Calculated properties

PBEsol on HSE06 geometries run on baddeleyite (ZrO2), hafnium-yttrium pair (Hf(Zr)–Y(Zr)), charge +1, spin 1, about C1 symmetry, nucleus: Zr with 7 O at 2.09 to 2.18 Å, 2.18 Å from the atom with the most spin (remark: the isotropic part lacks core polarization) finished: anisotropic component (A∥ − A_iso)/2 of the ⁹¹Zr hyperfine tensor = 0.19 MHz